DFT results

| Formula | Space group | Case | Method | Cutoff frequency for 50% of the phonon heat transport in 100 nm grains [cm^-1] | Cutoff frequency for 90% of the phonon heat transport in 100 nm grains [cm^-1] |
|---|---|---|---|---|---|
| AlCrS3 | Pnma | at 600 K | r²SCAN | 96 | 181 |
| CuZnPtO4 | Imma | at 600 K | r²SCAN | 80 | 230 |
| Cu2MgO4 | I41/a | at 600 K | r²SCAN | 91 | 402 |
| Rb2PdSe2 | Immm | at 300 K | r2SCAN+rVV10 | 50 | 96 |
| LuV2O6 | P-1 | at 300 K | r2SCAN+U | 69 | 338 |
| RbHB2P2O9 | P21/c | at 600 K | r²SCAN | 217 | 613 |
| RbGdSe2 | R-3m | at 600 K | r2SCAN+rVV10 | 56 | 111 |
| YAlTe2 | Pm | at 600 K | r2SCAN+rVV10 | 63 | 117 |
| FeOsO4 | I41md | at 300 K | r2SCAN+U | 95 | 234 |
| Ag2MnP2S6 | C2/c | at 300 K | r2SCAN+rVV10 | 44 | 122 |
| KLiTe | P4/nmm | at 300 K | r2SCAN+rVV10 | 55 | 94 |
| BaCu(PO4)F | P212121 | at 300 K | r²SCAN | 51 | 162 |